Calculated properties

Mg2GeSiN4 (P21), Fe substituting for Si, 1 in 4 by GGA-PBE (remark: doubtful: it includes the strain energy of another functional's geometry) → substitution energy 4.42 eV
Hf3TiS5Se3 (P3m1), Bi substituting for Ti, 1 in 4 by PET-OMat-S+D3(BJ) (machine-learned potential) → substitution energy 3.35 eV
ordered LiTa0.5Nb0.5O3 (R3), Mo substituting for Ta, 1 in 4 by r2SCAN meta-GGA (remark: doubtful) → substitution energy 4.23 eV
ordered GeTe0.25Se0.75 (R3m), P substituting for Te, 1 in 4 by WC (remark: doubtful: it includes the strain energy of another functional's geometry) → substitution energy 0.42 eV